Computed values

B3LYP-D4/C-PCM with no outer waters run on [Pb(NH3)3(H2O)2]²⁺ in aqueous solution, roughly square pyramidal, singlet finished: O-H bond distance (most positive H) = 0.970 Å, zero-point energy = 414.7 kJ mol⁻¹, ligancy of Pb = 5
B3LYP-D4/C-PCM with no outer waters run on aqueous [CoF5(H2O)]²⁻, octahedral, singlet (remark: a species may have a lower form) finished: O-H bond distance (most positive H) = 0.974 Å, zero-point energy = 92.7 kJ mol⁻¹, ligancy of Co = 6
B3LYP-D4/C-PCM with no outer waters run on [VO(OH)2(H2O)2] in water, trigonal bipyramidal, doublet finished: O-H bond distance (most positive H) = 0.972 Å, zero-point energy = 208.7 kJ mol⁻¹, ligancy of V = 5
B3LYP-D4/C-PCM with no outer waters run on [Zr(C2O4)(H2O)6]²⁺ in aqueous solution, dodecahedral, singlet, ligand bound by 2 carboxyl O; ligand, in any protonation state: oxalate finished: O-H bond distance (most positive H) = 0.972 Å, zero-point energy = 462.1 kJ mol⁻¹, ligancy of Zr = 8
B3LYP-D4/C-PCM with no outer waters run on [Fe(CH2N4)(OH)(H2O)4]²⁺ in aqueous solution, octahedral, sextet, ligand bound by 1 ring N, protonated at ring N; ligand, in any protonation state: tetrazolate finished: O-H bond distance (most positive H) = 0.972 Å, zero-point energy = 422.3 kJ mol⁻¹, ligancy of Fe = 6
B3LYP-D4/C-PCM with no outer waters run on aqueous [InCl4(H2O)2]⁻ ion, singlet with a distorted octahedral ligand arrangement finished: O-H bond distance (most positive H) = 0.972 Å, zero-point energy = 136.8 kJ mol⁻¹, ligancy of In = 6
B3LYP-D4/C-PCM with no outer waters run on aqueous [Zr(C2O4)(OH)3(H2O)]⁻, distorted octahedral, singlet, ligand bound by 2 carboxyl O; ligand, in any protonation state: oxalate finished: O-H bond distance (most positive H) = 0.971 Å, zero-point energy = 225.0 kJ mol⁻¹, ligancy of Zr = 6
B3LYP-D4/C-PCM with no outer waters run on aqueous [VOCl2(OH)(H2O)2], distorted octahedral, singlet finished: O-H bond distance (most positive H) = 0.972 Å, zero-point energy = 180.6 kJ mol⁻¹, ligancy of V = 6
B3LYP-D4/C-PCM with no outer waters run on aqueous [MoOF2(OH)2]⁻ ion, distorted trigonal bipyramidal, doublet finished: O-H bond distance (most positive H) = 0.972 Å, zero-point energy = 87.5 kJ mol⁻¹, ligancy of Mo = 5
B3LYP-D4/C-PCM with no outer waters run on aqueous [Ca(NO3)(H2O)6]⁺, distorted dodecahedral, singlet, ligand bound by 2 O; ligand, in any protonation state: nitrate finished: O-H bond distance (most positive H) = 0.970 Å, zero-point energy = 412.6 kJ mol⁻¹, ligancy of Ca = 8
B3LYP-D4/C-PCM with no outer waters run on [ZrBr(OH)3(H2O)2] in water, singlet with a distorted octahedral ligand arrangement finished: O-H bond distance (most positive H) = 0.971 Å, zero-point energy = 220.9 kJ mol⁻¹, ligancy of Zr = 6
B3LYP-D4/C-PCM with no outer waters run on [Mn(C2H2N3)(H2O)5]⁺ dissolved in water, octahedral, sextet, ligand bound by 1 ring N; ligand, in any protonation state: 1,2,4-triazole finished: O-H bond distance (most positive H) = 0.971 Å, zero-point energy = 442.4 kJ mol⁻¹, ligancy of Mn = 6
B3LYP-D4/C-PCM with no outer waters run on [Zn(C3H2O4)(H2O)4] in water, octahedral, singlet, ligand bound by 2 carboxyl O; ligand, in any protonation state: malonate finished: O-H bond distance (most positive H) = 0.971 Å, zero-point energy = 397.0 kJ mol⁻¹, ligancy of Zn = 6
B3LYP-D4/C-PCM with no outer waters run on [Ga(C3H4N2)2(H2O)4]3+ (solvent: water), octahedral, singlet, ligand bound by 2 ring N, protonated at ring N ×2; ligand, in any protonation state: imidazole finished: O-H bond distance (most positive H) = 0.973 Å, zero-point energy = 654.7 kJ mol⁻¹, ligancy of Ga = 6
B3LYP-D4/C-PCM with no outer waters run on [Ga(OH)2(H2O)4]⁺ dissolved in water, octahedrally coordinated, singlet spin state finished: O-H bond distance (most positive H) = 0.972 Å, zero-point energy = 327.6 kJ mol⁻¹, ligancy of Ga = 6
B3LYP-D4/C-PCM with no outer waters run on [Ru(HSO4)(H2O)5]²⁺ in aqueous solution, octahedral, doublet, ligand bound by 1 sulfuryl O, protonated at sulfuryl O; ligand, in any protonation state: sulfate finished: O-H bond distance (most positive H) = 0.976 Å, zero-point energy = 416.7 kJ mol⁻¹, ligancy of Ru = 6
B3LYP-D4/C-PCM with no outer waters run on aqueous [Cu(C2H8N2)2(H2O)2]²⁺, octahedral, doublet, ligand bound by 4 amine N; ligand, in any protonation state: ethylenediamine finished: O-H bond distance (most positive H) = 0.970 Å, zero-point energy = 726.5 kJ mol⁻¹, ligancy of Cu = 6
B3LYP-D4/C-PCM with no outer waters run on [CdCl2(H2O)4] in water, octahedrally coordinated, singlet spin state finished: O-H bond distance (most positive H) = 0.971 Å, zero-point energy = 251.7 kJ mol⁻¹, ligancy of Cd = 6
B3LYP-D4/C-PCM with no outer waters run on aqueous [SnF2(OH)3(H2O)]⁻ ion, octahedrally coordinated, singlet spin state finished: O-H bond distance (most positive H) = 0.973 Å, zero-point energy = 173.9 kJ mol⁻¹, ligancy of Sn = 6
B3LYP-D4/C-PCM with no outer waters run on aqueous [Zn(SO4)2(H2O)4]²⁻, octahedral, singlet, ligand bound by 2 sulfuryl O; ligand, in any protonation state: sulfate finished: O-H bond distance (most positive H) = 0.970 Å, zero-point energy = 352.4 kJ mol⁻¹, ligancy of Zn = 6
B3LYP-D4/C-PCM with no outer waters run on aqueous [Ni(C3H4N2)(OH)(H2O)4]⁺, octahedral, triplet, ligand bound by 1 ring N, protonated at ring N; ligand, in any protonation state: pyrazole finished: O-H bond distance (most positive H) = 0.971 Å, zero-point energy = 480.8 kJ mol⁻¹, ligancy of Ni = 6
B3LYP-D4/C-PCM with no outer waters run on aqueous [Si(C4H4O5)(OH)3]⁻, trigonal bipyramidal, singlet, ligand bound by 1 alcohol O and 1 carboxyl O, protonated at carboxyl O; ligand, in any protonation state: L-malate finished: O-H bond distance (most positive H) = 0.977 Å, zero-point energy = 347.4 kJ mol⁻¹, ligancy of Si = 5
B3LYP-D4/C-PCM with no outer waters run on [Mg(C2O4)(H2O)4] in water, octahedral, singlet, ligand bound by 2 carboxyl O; ligand, in any protonation state: oxalate finished: O-H bond distance (most positive H) = 0.971 Å, zero-point energy = 322.3 kJ mol⁻¹, ligancy of Mg = 6
B3LYP-D4/C-PCM with no outer waters run on aqueous [Fe(H3SiO4)(OH)(H2O)4]⁺, octahedral, sextet, ligand bound by 1 O, protonated at O ×3; ligand, in any protonation state: silicate finished: O-H bond distance (most positive H) = 0.972 Å, zero-point energy = 418.9 kJ mol⁻¹, ligancy of Fe = 6
B3LYP-D4/C-PCM with no outer waters run on [TiOF3(OH)]2- (solvent: water), distorted square pyramidal, S = 0 finished: O-H bond distance (most positive H) = 0.968 Å, zero-point energy = 54.3 kJ mol⁻¹, ligancy of Ti = 5
B3LYP-D4/C-PCM with no outer waters run on aqueous [TiF3(OH)2]⁻ ion, TBPY-5 geometry, singlet spin state finished: O-H bond distance (most positive H) = 0.970 Å, zero-point energy = 82.1 kJ mol⁻¹, ligancy of Ti = 5
B3LYP-D4/C-PCM with no outer waters run on [Fe(CN)5(H2O)]2- (solvent: water), octahedral, doublet, ligand bound by 5 C; ligand, in any protonation state: cyanide finished: O-H bond distance (most positive H) = 0.972 Å, zero-point energy = 173.8 kJ mol⁻¹, ligancy of Fe = 6
B3LYP-D4/C-PCM with no outer waters run on [MnF3(H2O)3] in water, octahedral, S = 2 finished: O-H bond distance (most positive H) = 0.973 Å, zero-point energy = 206.1 kJ mol⁻¹, ligancy of Mn = 6
B3LYP-D4/C-PCM with no outer waters run on [Ga(C2H3N)(H2O)5]3+ (solvent: water), octahedral, singlet, ligand bound by 1 N; ligand, in any protonation state: acetonitrile finished: O-H bond distance (most positive H) = 0.975 Å, zero-point energy = 457.0 kJ mol⁻¹, ligancy of Ga = 6
B3LYP-D4/C-PCM with no outer waters run on [CoF(OH)(H2O)4]⁺ dissolved in water, octahedrally coordinated, singlet spin state finished: O-H bond distance (most positive H) = 0.974 Å, zero-point energy = 310.6 kJ mol⁻¹, ligancy of Co = 6
B3LYP-D4/C-PCM with no outer waters run on [GaF2(H2O)4]⁺ dissolved in water, octahedrally coordinated, singlet spin state finished: O-H bond distance (most positive H) = 0.973 Å, zero-point energy = 270.6 kJ mol⁻¹, ligancy of Ga = 6
B3LYP-D4/C-PCM with no outer waters run on [Ru(NCS)(H2O)5]²⁺ in aqueous solution, octahedral, doublet, ligand bound by 1 N; ligand, in any protonation state: thiocyanate finished: O-H bond distance (most positive H) = 0.974 Å, zero-point energy = 366.1 kJ mol⁻¹, ligancy of Ru = 6